* Cs₂RbGa₉ (I4̄m2): r2SCAN mean Bader charge on cesium atoms 0.67 e, mean Bader charge on rubidium atoms 0.73 e, mean Bader charge on gallium atoms -0.23 e